Computed values

| formula | space group | case | functional | result |
|---|---|---|---|---|
| In6Te2Se3S | Cm | - | revPBE+D3(BJ) | electron effective mass 0.09 electron masses |
| Ti-Cu-Al compound Ti3CuAl2 | #10 | (001) facet, 13.6 Å film | DFT-PBE | magnetic moment 0.21 μB per atom |
| ThIr3B2 | P6/mmm | Fe substituting for Ir, 1 in 18 | DFT-r2SCAN | substitution energy 1.26 eV |
| hafnium tin oxide HfSnO4 | #65 | (100) facet, 3.4 Å film | MACE-MPA-0 (machine-learned potential) | surface energy 1.33 J/m² |